Calculated properties

scalar-relativistic LDA predicts that an isolated neutral Rb–Hg atom pair (lowest potential curve found, separated-atom asymptote set to zero) (remark: not checked against measurements) has a two-body interaction energy at 1.4 Å separation of 49.13 eV, a two-body interaction energy at 1.5 Å separation of 33.76 eV, a two-body interaction energy at 1.6 Å separation of 23.48 eV, a two-body interaction energy at 1.8 Å separation of 11.80 eV, a two-body interaction energy at 2 Å separation of 6.201 eV and a two-body interaction energy at 2.2 Å separation of 3.334 eV. PBE0-D3(BJ)/SMD//B3LYP-D4 with no outer waters and a literature proton hydration energy gives the aqueous equilibrium CH6N⁺ ⇌ CH5N + H⁺ (ligand, in any protonation state: methylamine) (remark: the same calculation in ωB97M-V/SMD missed its lab check; the method's mean absolute error on like measurements is 3.8 log units) a pK_a at 25 °C of 10.2. DLPNO-CCSD(T)/CBS//B3LYP-D4 plus ωB97M-V/SMD solvation gives the aqueous reaction H3PO4 + Si(OH)3(OSi(OH)2(OSi(OH)3)) → Si(OH)2(OSi(OH)3)(OP(O)(OH)2) + Si(OH)4 (undissociated molecules at 1 mol/L in pure water, no explicit solvent) (remark: checked against only a few measurements) a ΔG_rxn at 25 °C of 0.6 kJ mol⁻¹. PBEsol on r2SCAN+rVV10 geometries predicts that aluminum-doped TiO2 anatase (4 Al in place of titanium and 2 vacant oxygen sites in 8 formula units) (stress-free P1 structure, lowest-energy arrangement identified, parent anatase axes, a ≤ b) (remark: not checked against measurements; the anatase cell is probably only metastable; the anatase cell is partly reconstructed) has an average titanium Born charge along a of 4.14 e, a bb component of the Born effective charge tensor averaged over Ti sites of 4.43 e, a mean titanium Born dynamical charge along c of 5.38 e, an average aluminum Born charge along a of 3.37 e, a bb component of the Born effective charge tensor averaged over Al sites of 3.04 e and a mean aluminum Born dynamical charge along c of 3.18 e. rev-vdW-DF2 predicts that the reaction MoO2(acac)2* + O* → MoO2(CH3C(O)CC(CH3)O)(acac)* + OH* on Mo(110) (acac: acetylacetonate) has a length of the breaking C-H bond in the transition state of 1.60 angstrom, a H···O distance in the TS geometry (bond making) of 1.20 angstrom, a ν‡ (magnitude of the imaginary frequency, fixed slab) of 1361 cm^-1, a net QTAIM charge on the adsorbate in the transition state of -3.52 e and a zero-point vibrational energy correction to the forward reaction barrier of -0.14 eV. r2SCAN+rVV10 predicts that the reaction Si-O + H2O → Si-OH + H-O of one molecule with one Si-O bond in amorphous silicon oxycarbide with 9% C and no H (modelled as Si42C10O64) (at one 1.63 Å bond picked as typical, with the attacked Si bonded to 4 O, and the leaving O to 2 Si at an angle of 134° to the bond) (remark: barely checked against measurements; the glass is a bond-switching model; probably about 0.2 eV too low, to judge by coupled cluster on molecules; the attacked bond doesn't fully break) has an ETS (vs. free gas + empty glass) of 1.24 eV and an activation energy relative to the molecule's lowest-energy state next to the bond of 1.44 eV. HSE06+rVV10 on r2SCAN+rVV10 geometries gives Pd adatom on free-standing 1H-MoS2 monolayer with a θ = 21.8° 5-7 tilt GB featuring S-S bonds (remark: not checked against measurements; assumes that the spin changes freely; leaving the opening costs more) a through-plane migration barrier across the sheet from the deepest site of 1.44 eV. HSE06 ΔSCF on r2SCAN+rVV10 geometries gives a surface O atom (bonded to Si, and to Si of the adsorbate; 0.4 Å below the adsorbate-free surface's top heavy atom) beside the adsorbed product of the step O-SiH(NMe2)2* → O-SiH2(NMe2)* + MeN=CH2 (earlier: SiH(NMe2)3 binds at O-H and loses NMe2 as HNMe2) on amorphous SiO2 with 4.1 OH groups/nm² (areal coverage of 0.69 per square nanometer) (remark: its lab check passed, but had no case like this; one small patch, and a learned potential made the glass; the surface is metastable, as it has a lower form; the product may have lower forms) an O 1s core-level binding energy (CLBE, from the surface's pre-adsorption vacuum level, aligned to one measured peak) of 538.19 eV and an O 1s BE shift from the substrate signal of 0.02 eV. r2SCAN+rVV10//rev-vdW-DF2 predicts that the adsorbed Ta(NH2)I species on the N-terminated (10-11) facet of ε-phase TaN (remark: the same calculation in rev-vdW-DF2 missed its lab check) has a formation energy relative to Ta(s), HI(g), NH3(g) and H2(g) of -3.48 eV. HSE06 gives one N atom replacing one O atom in amorphous In-Ga-Zn oxide (In:Ga:Zn atomic ratio 1:1:2) (3-fold O site, pre-defect distances 1.80/1.88 Å to Ga and 1.96 Å to Zn) (remark: a learned potential made the glass; not checked against measurements, and a related check on crystals missed; a single hole may be bound too weakly; one site in one model) a (+/0) charge transition level below the CBM of 1.44 eV, a (0/-) charge transition level below the CBM of 0.91 eV, a (+/0) charge transition level above the VBM of 1.12 eV and a (0/-) charge transition level above the VBM of 1.65 eV. r2SCAN+rVV10 predicts that the reaction B-N + HF → B-F + H-N of one molecule with one B-N bond in amorphous SiBCN with 8 at.% H (Si28B24N54C8H10 model) (at one 1.45 Å bond picked for a low transition state and for a low product, with the attacked B bonded to 3 N, and the leaving N to 1 H and 2 B at angles of 104° and 118° to the bond, with the molecule beside it, before it reacts) (remark: the glass is a bond-switching model) has a leaving-group distance d(B–N_lg) at the attacked B of 1.45 angstrom, a B(attacked)–F(molecule) distance of 2.66 angstrom, a distance between the F of the molecule and the transferred H of 0.98 angstrom and a N···H distance (leaving atom to transferred atom) of 2.41 angstrom. rev-vdW-DF2 gives the reaction AlCpI2* → AlI2* + (Cp)* on Al/Sc-terminated Al3Sc(111) (remark: this method puts whole depositions too far uphill) a ΔE_rxn (species adsorbed separately) of -0.46 eV. r2SCAN+rVV10 predicts that the ligand transfer F* + Zn(C2H5)2 → C2H5* + ZnF(C2H5), which hands C2H5 to a top Ga atom (originally bonded to 3 F and 2 O) on fluorinated β-Ga2O3(010), with 11.6 F per nm² (1.37 nm² cell) (remark: this method missed its lab check on barriers; no saddle was found; the barrier from the intact adsorbed state is unknown; the product has a lower form; the surface is metastable, as it has a lower form) has an overall energy barrier, desorption included (largest energy rise from any state to any later state) of 2.48 eV. r2SCAN gives GaN in P63mc (wurtzite structure, in shear on (11-22) along [11-2-3], other stresses relaxed) a minimum acoustic wave modulus ρv_min² (21% shear strain) of 26.5 GPa. r2SCAN+rVV10 gives a C atom (bonded to H, 2 C and Ga; one of 3 alike) of gaseous triisopropylgallium (Ga(iPr)3) (isolated molecule) a length of the C–H bond of 1.10 angstrom, a r(C-C) of 1.53 angstrom and a length of the C–Ga bond of 1.99 angstrom. ωB97M-V/SMD//B3LYP-D4 gives the rupture of the Si–N linkage of Si(NHSiH3)2F-NHSiH3, a molecular model of silicon nitride, by HF together with acetic acid in aqueous medium (associative route in 1 M pre-associated etchant with 3 extra explicit solvent waters) (remark: this method missed its lab check) a relative electronic energy of TS3 (Si-N scission, separated reactants set to zero) of -57.8 kJ mol⁻¹ and an electronic energy of the post-reactive complex measured from the reactants at infinite separation of -108.5 kJ mol⁻¹. transition-state theory on rev-vdW-DF2//r2SCAN+rVV10 predicts that the etch step *Al + *NH2 + HI(g) → *Al-I + NH3(g) (HI turning NH2 into NH3) on AlN(0001) with a mixed 3:1 NH2:NH3 termination covering all outermost Al atoms (1.00 nm² supercell) (remark: not checked against measurements; a higher saddle may lie on the way; the polar slab has an unscreened field; the products lie above the transition state; the saddle covers only a later part of the step; the saddle may be that of another motion) has a log₁₀ of the barrier-crossing rate (s⁻¹ per free site) from the gas phase at 25 °C and 1 Torr of 0.6, a log₁₀ of the barrier-crossing rate (s⁻¹ per free site) from the gas phase at 250 °C and 1 Torr of 1.2, a log₁₀ of the barrier-crossing rate (s⁻¹ per free site) from the gas phase at 600 °C and 1 Torr of 1.5, a log (base 10) of the forward rate constant in 1/s at 25 °C, with the barrier measured from the start of the path of 6.8, a log (base 10) of the forward rate constant in 1/s at 250 °C, with the barrier measured from the start of the path of 9.5 and a log (base 10) of the forward rate constant in 1/s at 600 °C, with the barrier measured from the start of the path of 11.0. a collision-limit estimate on ωB97M(2)//PBE0-D3(BJ) predicts that the gas-phase reaction SiF3(OiPr) → SiF2(OiPr) + F (remark: not checked against measurements) has an upper-bound log10 k(p→∞) at 200 °C, with k in s⁻¹ of -57.1, an upper-bound log10 k(p→∞) at 300 °C, with k in s⁻¹ of -44.1 and an upper-bound log10 k(p→∞) at 400 °C, with k in s⁻¹ of -34.9. LAK on r2SCAN geometries predicts that an O atom (bonded to 1 Ga and 2 Zn; 3.04 Å from the defect) at an O vacancy holding one H (charge -1; as H on metal; the missing O was bonded to 3 Ga; nearest metals Ga at 1.4 Å, In at 2.1 Å, Zn at 2.4 Å, Ga at 3.3 Å and Ga at 3.4 Å) in amorphous mixed oxide of indium, gallium and zinc in the atomic proportions 1:3:2 (remark: such values missed their lab check; a learned potential made the glass; metals trap two of the electrons, and in HSE06 such forms are almost never as stable as charge +1) has a ¹⁷O C_Q of 4.91 MHz. ωB97M-V/C-PCM//B3LYP-D4 gives the aqueous cleavage of the Si-N bond of Si(NH2)2F-NHSiH3 (a cluster model of silicon nitride) by water (helped by H3PO4) (3 further explicit waters, etchant at 1 mol/L, an alternative to the lowest path found, associative path) (remark: this method missed its lab check; ωB97M-V's Si-N barriers are far below those from measured etch rates) an overall free-energy barrier ΔG‡ (25 °C, largest climb from the reactants or any earlier minimum) of 91.2 kJ mol⁻¹. r2SCAN gives an interstitial Cu atom in normal-density a-SiO2 generated by bond switching (q = +2, average of the lowest-energy sites of the cells) (remark: the glass is a bond-switching model) a Cu Bader charge of 1.27 e and a spin moment of the whole cell (N↑ − N↓) of 1 μ_B. PBE0-D3(BJ)/SMD//B3LYP-D4 with 12 explicit outer waters gives the aqueous equilibrium [TiO(H2O)5]²⁺ + HSO4⁻ + H⁺ ⇌ [Ti(SO4)(H2O)5]²⁺ + H2O (ligand, in any protonation state: sulfate) (remark: not checked against measurements, and ωB97M-V/SMD's mean absolute error on binding constants is 1.8 log units; a species may have a lower form) a decimal logarithm of the equilibrium constant K at 25 °C of -5.7. HSE06 (partly with r2SCAN force constants) + T-matrix and Boltzmann transport gives W on C's site in C in Fd-3m (charge +1, 1 unpaired electron, no free-carrier scattering, 1e20 defects/cm³) (remark: the same calculation in r2SCAN missed its lab check on dopants that give free carriers; leaves out scattering by the defect's spin or reorientation; rough, as its electronic state depends on the k-points; the force constants are rough) a lattice thermal conductivity at 300 K with defect scattering from the mass difference only of 524 W/m·K and a phonon thermal conductivity at 300 K with defect-induced force-constant changes but no mass difference of 513 W/m·K. transition-state theory on r2SCAN+rVV10 predicts that the reaction Hf(NEtMe)4 → Hf(NEtMe)3* + NEtMe* (Hf(NEtMe)4 = tetrakis(ethylmethylamido)hafnium) at a full inhibitor layer of acetic acid (bound by AcOH → C2H3O2* + ½ H2; 7.4 per nm²) on W (110), bare (at a gas pressure of 10 Pa, in a 1.48 nm² simulation cell) (remark: not checked against measurements; a surface atom is drawn up, over an unknown barrier; from a constrained structure, not a true saddle; the final products' energy is unknown; the inhibitors move aside, over an unknown barrier; with estimated vibrations) has a log10 of the net turnover frequency in s⁻¹ at 150 °C, neglecting competing reactions of -86.3, a log10 of the net turnover frequency in s⁻¹ at 250 °C, neglecting competing reactions of -71.2 and a log10 of the net turnover frequency in s⁻¹ at 350 °C, neglecting competing reactions of -60.9. ωB97M-V without VV10//ωB97X-D3(BJ) predicts that gaseous BeCl (name: beryllium monochloride) (remark: not checked against measurements) has a mean static electronic polarisability of 6.12 Å^3. LDA predicts that wurtzite GaN containing 4.17 at.% gadolinium relative to total cations (no applied stress, one quasirandom Ga46Gd2N48 supercell, single-domain homogeneous reversal by way of the h-BN-type structure) has a Ps = ΔP/2 along the c axis of 133.6 μC/cm2. r2SCAN with semicore states predicts that an O atom (bonded to 3 Ga at 1.83 to 1.98 Å) in amorphous mixed oxide of indium, gallium and zinc in the atomic proportions 1:4:1 (quenched, defect-free, sample ID 1) (remark: such values missed their lab check; a learned potential made the glass) has a ¹⁷O C_Q of 4.91 MHz. r2SCAN+rVV10 gives SiH2(NMe2)2 adsorbed on bare monoclinic ZrO2(-111) (molecularly adsorbed at 0.75 per nm²) a slab deformation energy of 0.53 eV, an E_def(adsorbate) of 2.06 eV, an adsorbate-surface interaction energy relative to the deformed fragments of -4.80 eV and a non-local dispersion part of the adsorption energy of -0.74 eV. LAK + Landauer transport predicts that Si substituting for Ru at the Σ5 (310)[001] symmetric tilt grain boundary in CsCl-type RuAl (1.18 solute atoms per nm²) (remark: the same calculation in r2SCAN missed its lab check on pure metals' clean boundaries; may not be converged) has an increase in resistance-area product over the clean boundary of -0.040 fΩ m², a Sharvin-corrected specific resistance of 2.52 fΩ m², a ⟨R⟩, average electron reflection probability of 76.6 % and a specific Landauer conductance (per unit area) of 0.3036 ×10¹⁵ S/m². r2SCAN predicts that an H atom (neighbours In at 1.74 Å (which has 4 O); nearest O at 2.53 and 2.82 Å) at interstitial H (charge -1; as H on metal; nearest metals In at 1.7 Å, Ga at 2.9 Å, In at 3.0 Å, In at 3.4 Å and In at 3.4 Å) in amorphous mixed oxide of indium, gallium and zinc in the atomic proportions 3:1:2 (remark: such values missed their lab check, which had only other elements; a learned potential made the glass; usually not the lowest form at this charge) has a ²H quadrupole coupling C_Q (eQV_zz/h) of 0.059 MHz and an electric-field-gradient (EFG) asymmetry η of 0.06. ωB97M-V//ωB97X-D3(BJ) predicts that the gas-phase abstraction Mo(N(CH3)2)4 + H → Mo(CH3NCH2)(N(CH3)2)3 + H2 (remark: this method missed its lab check on activation energies; part of the path wasn't followed, so the barrier may be higher) has a H(TS) − H(separated reactants) at 298 K on the doublet (S = 1/2) surface of -59.9 kJ mol⁻¹. r2SCAN-D4//ωB97X-D3(BJ) predicts that the reaction SiHClI2(g) + e⁻ → SiClI2⁺(g) + H⁻(g) + e⁻ (remark: not checked against measurements) has a reaction threshold energy from thermochemistry at 0 K of 10.23 eV.